DFT results

orthorhombic CaRhFeP2 (F222)
functional: DFT-LDA
calculated band gap: 0.00 eV